First-principles data

## Pd3MnTe8 [C2/m]
HSE06 results
theoretical band gap: 0.00 eV